Computed values

Q: What does MACE-MPA-0 (machine-learned potential) give for tetragonal CoLi7 in I4/mmm, tetragonal?
A: The G_Hill is 7.85 GPa, the polycrystalline Young's modulus (Hill) is 20.95 GPa, the stiffness matrix element C11 is 29.51 GPa, the stiffness matrix element C12 is 14.39 GPa, the stiffness matrix element C13 is 20.11 GPa and the stiffness matrix element C33 is 22.23 GPa.

Q: What does r2SCAN give for LiNbIrGa in F-43m?
A: The effective mass of electrons is 0.30 m0.

Task: estimate the mBEEF result for trigonal SnPbGe2Te6 in P312, trigonal (+1% (0001) biaxial strain).
Answer: density of states within about 0.2 eV of the Fermi energy 0.270 states/eV per atom

Q: What does r2SCAN give for Ta3Ru in Immm?
A: The electron-phonon resistivity at 300 K is 11.1 μΩ·cm.

Task: estimate the PBEsol result for orthorhombic CoPtSi2 in Pmn21, orthorhombic.
Answer: B0 203 GPa

Task: estimate the PBEsol result for monoclinic SrS4 in P2/m, monoclinic (remark: doubtful).
Answer: density of states within about 0.2 eV of the Fermi energy 0.345 states/eV per atom

Q: What does r2SCAN give for orthorhombic TlPSSe2 in Immm, orthorhombic (remark: without LO-TO splitting)?
A: The highest phonon wavenumber at q = 0 (without LO–TO splitting) is 514 1/cm.

Task: estimate the HSE06 result for delta′-Ti2N in I41/amd (+1% biaxial strain in the (001) plane) (remark: without LO-TO splitting).
Answer: highest phonon wavenumber at q = 0 (without LO–TO splitting) 659 1/cm

Task: estimate the PBEsol result for rhombohedral CuSiAsSe in R3m, rhombohedral.
Answer: density of states within about 0.2 eV of the Fermi energy 0.121 states/eV per atom

Q: What does PBEsol give for orthorhombic Al4TiGeO10 in Amm2, orthorhombic?
A: The lowest zone-center optical phonon frequency (negative if imaginary) is 164.5 1/cm, the average ε∞ is 3.800 and the directionally averaged long-wavelength refractive index is 1.950.

Task: estimate the PBEsol result for trigonal HfFe2Pd9 in P-3m1, trigonal (remark: not the ground state).
Answer: formation energy from the elements -0.33 eV/atom

Q: What does HSE06+D3 give for rhombohedral As2Se3 in R-3m, rhombohedral?
A: The calculated bandgap is 0.85 eV.
In experiments on As2Se3 (phase not stated), the optical gap is 1.78 eV (single crystal, 298 K, photon energy where absorption coefficient is 100 cm-1).